Simulation summary

Crystal  Space group  Functional  Longitudinal sound speed in the polycrystalline material [km/s]  vt (polycrystal) [km/s]  Debye temperature (elastic) [K]
Sc-Al-Ir compound ScAl₃Ir₄  No. 229  GGA-PBEsol  5.375  2.942  404.8
Ca₃SbBr₃  No. 221  MACE-MPA-0 (machine-learned potential)  4.219  2.482  255.5
Hf₂N₂Se  No. 71  LDA  4.989  2.667  346.5
Ti2MoCu  Fm-3m  EAM (force field)  5.346  2.712  359.6